Computed values

[DFT-LDA] Fe5Co4Ni in Cmmm: density of states within about 0.4 eV of the Fermi energy = 1.008 states/eV per atom, spin polarization near E_F = -63.23 %, largest on-site spin moment = 2.647 Bohr magnetons
[GGA-PBE] α-C₂SiTi₃, Ge atom occupying a Si lattice site (Ge_Si), substituted fraction x = 1/8: density of states within about 0.4 eV of the Fermi energy = 0.309 states/eV per atom
[GGA-PBE] BaNiS2 in P4/nmm, Al substituting for Ni, 25% Al: density of states within about 0.4 eV of the Fermi energy = 0.424 states/eV per atom, spin polarization near E_F = -21.58 %
[DFT-LDA] monoclinic Fe-Co-Pt-Ni compound FeCoPtNi in P2/m, Zn atom occupying a Fe lattice site (Zn_Fe), 25% Zn-doped: density of states within about 0.4 eV of the Fermi energy = 1.039 states/eV per atom, spin polarization near E_F = -41.58 %, net magnetic moment of the simulation cell (spin only) = 17.54 Bohr magnetons, largest on-site spin moment = 2.767 Bohr magnetons